IrCoWV (Pmmm, orthorhombic) was studied in DFT (r2SCAN), where its mean spins with what they induce (Co) equals 0.59 μB.

AlAu3 (Immm, orthorhombic) was studied in DFT (r2SCAN), where its unscreened plasma energy of free electrons equals 6.70 eV, its least unscreened plasma energy over polarisations equals 5.37 eV, its lowest plasmon equals 11.88 eV, its plasmonic quality −ε1/ε2 at 633 nm equals 0.79, its sunlight absorbed by an opaque piece equals 28 % and its daylight through a 10 nm film equals 27 %.

Nb3ScC4 (Cmmm, orthorhombic) was studied in DFT (r2SCAN), where its electrons per atom (filled shells, Sc 3d) equals 1.9, its electrons per atom (filled shells, Nb 4d) equals 3.8, its electrons per atom (filled shells, C 2p) equals 3.3 and its band centre from the Fermi level (filled shells, C 2p) equals -3.81 eV.

SnAg2GeBr6 (R3, rhombohedral) was studied in r2SCAN+rVV10, where its electron density of states mass equals 3.6 m_e, its effective density of conduction states at 300 K equals 1.7e+20 per cm³, its distance to the next conduction band equals 0.05 eV, its hole mass equals 0.88 m_e, its hole density of states mass equals 0.88 m_e and its effective density of valence states at 300 K equals 2.1e+19 per cm³.

LaAgSi (Immm) was studied in DFT (r2SCAN), where its absorption of a small sphere in water (400 to 700 nm) equals 18 μm²/μm³ and its absorption of a small sphere in water (700 to 1350 nm) equals 5.8 μm²/μm³.

Within DFT (r2SCAN), In6La2Sr (P6/mmm, hexagonal) is found to have a quadrupole coupling size (La) of 8.21 MHz, a highest NQR line (La) of 1.76 MHz, a field gradient Vzz (In) of 5.03 ×10²¹ V/m², a field gradient's asymmetry (In) of 0.30, a quadrupole coupling size (In) of 94.0 MHz and a highest NQR line (In) of 15.5 MHz.

Al8Ir2W (Immm, orthorhombic) was studied in DFT (r2SCAN), where its net moment equals 0.0 μB per atom.

Within DFT (r2SCAN), Ru2Sc3Si3 (Cmcm, orthorhombic) is found to have a mean Bader charge (Sc) of 1.58 e, a mean Bader charge (Ru) of -1.49 e and a mean Bader charge (Si) of -0.58 e.

Sc4AuAl12 (Im-3m) was studied in DFT (r2SCAN), where its interband ε2 (3 eV) equals 17 and its interband ε2 (5 eV) equals 10.

Within r2SCAN+rVV10, C15H24CrN3 (R3, rhombohedral) is found to have a quadrupole coupling size (Cr) of 2.11 MHz and a highest NQR line (Cr) of 1.05 MHz.

GaSc3S (Pnma, orthorhombic) was studied in DFT (r2SCAN), where its resistivity times mean free path along worst axis equals 147 ×10⁻¹⁶ Ω m².

RuHgSrO5 (P63/m, hexagonal) was studied in DFT (r2SCAN), where its volume equals 15 Å³ per atom.

ZnRa2N2 (I4/mmm, tetragonal) was studied in hybrid DFT (HSE06), where its theoretical least direct gap equals 1.20 eV, its theoretical band gap with spin-orbit coupling equals 0.98 eV and its theoretical least direct gap with spin-orbit coupling equals 1.03 eV.

TlHg6Se4Br5 (I4/m) was studied in r2SCAN+rVV10, where its electron density of states mass equals 0.39 m_e, its effective density of conduction states at 300 K equals 6e+18 per cm³, its distance to the next conduction band equals 0.33 eV, its hole mass equals 1.4 m_e, its hole density of states mass equals 2.1 m_e and its effective density of valence states at 300 K equals 7.7e+19 per cm³.

Within DFT (r2SCAN), Ru-99 Moessbauer spectrometry of Ru3TmB2 (P6/mmm, hexagonal) is found to have an isomer shift against Ru metal (Ru) of -0.16 mm/s, a quadrupole coupling (Ru) of -0.53 mm/s, a field gradient Vzz (Ru) of -6.89 ×10²¹ V/m² and a field gradient's asymmetry (Ru) of 0.74.

Within DFT (r2SCAN), SrRh2IrGa4 (R-3m) is found to have an interband ε2 (3 eV) of 10 and an interband ε2 (5 eV) of 5.9.